formula, space group, method, shear modulus (VRH average) [GPa], Young's modulus (Voigt–Reuss–Hill average) [GPa], Γ-point frequency of the computational cell's topmost phonon branch [cm^-1], VRH Poisson's ratio, "speed of sound (longitudinal, polycrystalline) [km/s]", polycrystalline shear wave velocity [km/s]
monoclinic LuO7Si2Y, No. 5, SevenNet-l3i5 (machine-learned potential), 62.15, 163.1, 1045, 0.312, 6.745, 3.525